{"compound": "H-covered Ge(111)", "system": "reaction SnH4(g) + H* → SnH3* + H2(g) (exchange with a surface group; the two bonds swap partners) at a surface Ge atom, 1.25 nm² simulation cell", "method": "HSE06-D3(BJ)//r²SCAN+rVV10", "remark": "not checked against measurements", "adsorption energy before reaction (negative if bound) [eV]": -0.27, "reaction energy (from the separated reactants to the separated products, at the best site found) [eV]": -0.80}
{"compound": "Cl-terminated Si(100)-(2×1) (one Cl per dimer atom)", "system": "etch step (*Ge)(*Si)(*SiCl)SiCl + HCl(g) → (*Si)(*SiCl)SiCl2 + *GeH (HCl breaking the Si-Ge back bond; Ge in place of one of the site's Si neighbours), lateral cell size: 1.18 nm²", "method": "RPBE//r²SCAN+rVV10", "remark": "not checked against measurements", "adsorption energy before reaction (negative if bound) [eV]": 0.07, "reaction energy (from the separated reactants to the product) [eV]": 1.10}
{"compound": "otherwise H-covered Si(001)-2×1, with one Ge atom just under the site", "system": "reaction Si2H6(g) → SiH3* + SiH3* (dissociative adsorption) at the two atoms of one dimer (bare Si and bare Si), 2.36 nm² cell", "method": "r²SCAN+rVV10", "remark": "not checked against measurements", "adsorption energy before reaction (negative if bound) [eV]": -0.46, "reaction energy (from the separated reactants to the product) [eV]": -2.67}
{"compound": "amorphous SiO₂ with 4.1×10¹⁴ OH/cm²", "system": "reaction O-H* + SiMe3(NEt2) → O-SiMe2(NEt2)* + CH4 (first ligand exchange), 1.45 nm² simulation cell", "method": "rev-vdW-DF2//r²SCAN+rVV10", "remark": "not checked against measurements; one patch of a glass that a learned potential made", "adsorption energy before reaction (negative if bound) [eV]": -0.99, "reaction energy (from the separated reactants to the separated products) [eV]": -1.67, "reaction energy (from the separated reactants to the separated products, at the best site found) [eV]": -2.04, "reaction energy (from the separated reactants to the adsorbed products, before desorption) [eV]": -1.84, "desorption energy of the gaseous product [eV]": 0.17}